crystal & space group & system & method & remark & result \\
\hline
2H-MoS2 (P63/mmc) doped on the S site to Br/(Br + S) = 6.25% (2.3×10²¹ cm⁻³) & - & bulk layered crystal, periodic array of neutral dopants, at the undoped r2SCAN+rVV10 lattice, no spin-orbit coupling & LAK on r2SCAN+rVV10 geometries & not checked against measurements; its carriers are neither clearly free nor bound; the conduction band edge is ill-defined & shift on doping of the fourth-lowest level into which the conduction band edge splits (majority spin) 0.364 eV; spectral weight of the fourth-lowest level into which the conduction band edge splits (majority spin) 7 % \\
Si(100)-2×1 with the dangling bond of every dimer atom saturated by one Cl & - & etch step (*Ge)2(*GeCl)SiCl + HCl(g) → (*Ge)(*GeCl)SiCl2 + *GeH (HCl breaking the Si-Ge back bond; Ge in place of three of the site's Si neighbours), 1.18 nm² cell & HSE06-D3(BJ)//r2SCAN+rVV10 & not checked against measurements & energy of adsorption before reaction (negative = favourable) -0.19 eV; energy of reaction (infinitely separated reactants to product) 0.29 eV \\
Fe & No. 229 & in shear on (001) along [100], other stresses relaxed & DFT (PBEsol) & - & d_min(Fe–Fe) at peak stress (neighbor pairs of the unstrained lattice) 2.31 Å; maximum Fe-Fe distance at maximum stress among pairs that are neighbors at zero strain 2.94 Å \\
the reactant complex of the gas-phase protolysis MoO2Cl2 + HCOOH → MoO2(HCOO)Cl + HCl & - & singlet & ωB97X-D3(BJ) & - & H–Cl separation for the bond created by the reaction 4.39 Å; Mayer bond index of the H-Cl bond that the reaction creates 0.00 \\
TiN (100), bare & - & reaction [C4H9S]* + MoCp2H2 → H* + [C4H9S]MoH(C5H5)2 (MoCp2H2 = bis(cyclopentadienyl)dihydridomolybdenum) at a full inhibitor layer of butanethiol (bound by BuSH → C4H9S* + ½ H2; 5.6 per nm²), 1.78 nm² cell, gas at 10 Pa & transition-state theory on r2SCAN+rVV10 & not checked against measurements; from a constrained structure, not a true saddle; the final products' energy is unknown; the reference layer relaxed to a lower form; with estimated vibrations & log10(net TOF / s⁻¹) at 150 °C, without competing reactions -50.1; log10(net TOF / s⁻¹) at 250 °C, without competing reactions -40.7; log10(net TOF / s⁻¹) at 350 °C, without competing reactions -34.3 \\
CO adsorbed on W(110)-(2×1)-O with 0.5 ML O in threefold hollows & - & coverage 0.88 per nm², intact & RPBE & not checked against measurements & E_slab+ads − E_slab − E_ads,free -0.97 eV \\
bare W(110) versus amorphous Si3N4 with 4.3 NH2 and 4.3 NH per nm² & - & initial uptake of Mo(C6H6)2 after the inhibitor acetic acid (100 Pa; a layer with a one-molecule gap in each cell wherever it stays), precursor at 10 Pa & transition-state theory on r2SCAN+rVV10 (no better than guessing on published processes) & this method missed its lab check on sticking probabilities; first steps on ideal surfaces, not a film's selectivity; one patch of a glass that a learned potential made; the slab has a lower form; this approach missed its lab check on selectivity; uptake on Si3N4 is rough; uptake on W(110) is rough & log10 of the ratio of the uptake rate on W(110) to that on Si3N4 at 150 °C -29.8; log10 of the ratio of the uptake rate on W(110) to that on Si3N4 at 250 °C -24.2; log10 of the ratio of the uptake rate on W(110) to that on Si3N4 at 350 °C -20.3 \\
MoSi2 & No. 139 & tungsten impurity atoms dissolved, rich limits set by the pure elements or spontaneous vacancies, ignoring other compounds & optB86b-vdW on r2SCAN geometries & the same calculation in r2SCAN missed its lab check; may not be converged with the cell's size; this route is in doubt & activation energy for Mo-vacancy-mediated diffusion at equilibrium under Mo-rich conditions, referenced to the most stable site 9.90 eV; activation energy for Mo-vacancy-mediated diffusion at equilibrium under Si-rich conditions, referenced to the most stable site 8.53 eV \\
isolated H⁰–P⁰ atom pair & - & lowest electronic state found, the interaction energy over the bare nuclei's repulsion & scalar-relativistic r2SCAN & not checked against measurements & screening function Φ(R = 0.6 Å) 0.0970; screening function Φ(R = 0.7 Å) 0.0633; screening function Φ(R = 0.8 Å) 0.0371; screening function Φ(R = 0.9 Å) 0.0175; screening function Φ(R = 1 Å) 0.00320; screening function Φ(R = 1.1 Å) -0.00698 \\
the gas-phase reaction As(NEt2)3 → As(NHEt)(NEt2)2 + C2H4 & - & - & transition-state theory on r2SCAN-D4//PBE0-D3(BJ) & not checked against measurements & lg(k∞/s⁻¹) at T = 200 °C -14.7; lg(k∞/s⁻¹) at T = 300 °C -9.8; lg(k∞/s⁻¹) at T = 400 °C -6.3 \\
Al(111) whose terrace holds 3.6 I atoms per nm² & - & etch step *AlI + *I → AlI2(g) (the Al is an adatom, and takes I from the terrace), 1.10 nm² cell & rev-vdW-DF2//r2SCAN+rVV10 & not checked against measurements; other bonds change too; the open-shell product is less sure & energy change on desorption of the gaseous product 2.46 eV \\
wurtzite-structure AlN with 6.25% cation-site occupancy by silicon and 2.08% charge-compensating metal-site vacancies & - & (0001) film at -1% biaxial strain, one quasi-random Al44Si3N48 cell & DFT (PBEsol) & the same calculation in r2SCAN+rVV10 missed its lab check & high-frequency dielectric constant perpendicular to the c axis 4.53; ε∞ parallel to c 4.78 \\
a-InZnO (In:Zn = 2:1) & - & O atom (bonded to 2 In and 2 Zn; 3.78 Å from the defect) at interstitial H (charge -1; as a hydroxyl; nearest metals Zn at 2.2 Å, In at 2.6 Å, Zn at 2.9 Å, In at 3.1 Å and In at 3.1 Å) & r2SCAN meta-GGA & not checked against measurements; a learned potential made the glass; the structure isn't a minimum in HSE06; it may ionize in a larger cell; metals trap two of the electrons, and in HSE06 such forms are almost never as stable as charge +1; includes a lasting rearrangement of the glass; without the cell's charged background, about 0.2 eV higher per unit of positive charge; with the core hole its sign may differ & initial-state O 1s core-level shift (CLS) from the mean O binding energy in the defect-free film 0.81 eV; O 1s binding energy shift without final-state effects, relative to the same atom in the absence of the defect 0.49 eV \\
reaction Al(CH3)3(g) + 1/2 [NiCl2]2(g) → Ni(s) + Al(CH3)Cl2(g) + 2 CH3(g) & - & - & r2SCAN+rVV10//rev-vdW-DF2 & this method missed its lab check, putting depositions too far uphill & electronic energy of reaction 0.45 eV; ΔG at 200 °C with each gas at 1 bar -0.54 eV; ΔG at 300 °C with each gas at 1 bar -0.71 eV; ΔG at 400 °C with each gas at 1 bar -0.88 eV \\
GeSi3 & No. 115 & Be_Ge center, an ordered alloy & r2SCAN with HSE06 band edges + a hydrogenic model with r2SCAN's band mass & this method missed its lab check & (0/-1) thermodynamic transition level above the valence band edge 0.03 eV; (0/-1) thermodynamic transition level below the conduction band edge 0.90 eV; (-1/-2) thermodynamic transition level above the valence band edge 0.11 eV; (-1/-2) thermodynamic transition level below the conduction band edge 0.81 eV \\
F⁺ fragment ion production via e⁻ + ZrF4 → ZrF3 + F⁺ + 2e⁻ in the gas phase & - & - & r2SCAN-D4//ωB97X-D3(BJ) & not checked against measurements & thermochemical threshold at 0 K 24.23 eV \\
unsupported (101) nanosheet comprising 6 cationic layers of t-HfO2 (P42/nmc) & - & indexed on a 3.6 × 3.6 × 5.2 Å cell, bare, doped with 2 In for Hf and 1 O vacancy per 45 Å² cell, dopants in the second cation layer & one-shot HSE06 on r2SCAN+rVV10 orbitals and geometries & the same calculation in r2SCAN+rVV10 missed its lab check; the doped film is only metastable; the doped film is only metastable with the dopants in the middle & segregation energy from the film's middle (negative if favorable) -0.838 eV per In \\
sinoite (Si2ON2) & - & Pd_Si center & r2SCAN with HSE06 band edges & such peaks were too low in GaN & PL peak position for radiative hole capture by the -2 charge state 3.09 eV \\
Rh & No. 225 & randomly distributed substitutional P on Rh sites, 5.8 per 100 lattice sites, atoms at rest, averaged over directions & PBEsol + Kubo-Greenwood & not checked against measurements & residual electrical resistivity 24.4 μΩ cm; ratio of residual resistivity ρ0 to defect content 4.2 μΩ cm per % of sites \\
TiGeSb & No. 129 & r2SCAN structure & r2SCAN with spin–orbit coupling + Boltzmann transport with a constant mean free path & the same calculation in r2SCAN missed its lab check; a component's sign depends on the scattering that is assumed; so anisotropic that a polycrystal's value can lie far from the mean & 295 K ordinary Hall coeff. (low field, B along a, − for electrons, + for holes) 2.84 ×10⁻¹⁰ m³/C; low-field ordinary Hall coeff. (295 K, B ∥ c, n-type negative) 3.68 ×10⁻¹⁰ m³/C; low-field ordinary Hall constant at 295 K, averaged over field directions (positive if hole-like) 3.12 ×10⁻¹⁰ m³/C \\
Co(CH3)Cl on the (0001) surface of cobalt & - & - & rev-vdW-DF2 & - & nearest-neighbor distance from adsorbate Co to surface Co 2.23 Å; d_min(C–Co), adsorbate C to surface Co 2.21 Å; d_min(Cl–Co), adsorbate Cl to surface Co 2.33 Å; d_Co–C of the adsorbed species 1.95 Å; longest C–H bond in the adsorbed species 1.14 Å; d_Co–Cl of the adsorbed species 2.20 Å \\
N2H4* → NH2NH* + H* on Mo(110) & - & - & r2SCAN+rVV10//rev-vdW-DF2 & the same calculation in rev-vdW-DF2 missed its lab check & Ea from the adsorbed reactant 0.59 eV; energy of the activated complex relative to the reactant in the gas phase -1.29 eV \\
a-InGaO (In:Ga = 2:1) & - & In atom (bonded to 5 O; 2.16 Å from the defect) at an O vacancy (charge +2; the missing O was bonded to 3 In and 1 Ga; nearest metals Ga at 2.1 Å, In at 2.2 Å, In at 2.6 Å, In at 2.6 Å and Ga at 3.3 Å) & r2SCAN meta-GGA & not checked against measurements; a learned potential made the glass; without the cell's charged background, about 0.2 eV higher per unit of positive charge; with the core hole its sign may differ & initial-state In 1s core-level shift (CLS) from the mean In binding energy in the defect-free film 0.32 eV; In 1s binding energy shift without final-state effects, relative to the same atom in the absence of the defect 0.39 eV \\
S-doped GaAs (F-43m, 6.25% of As sites substituted, 1.4×10²¹ cm⁻³) & - & periodic array of neutral dopants, at the undoped r2SCAN lattice, no spin-orbit coupling & HSE06 on r2SCAN geometries & not checked against measurements; the sampled k-points may miss some valleys & EF relative to the CB edge (undoped host, equal number of excess electrons, jellium countercharge) 0.833 eV \\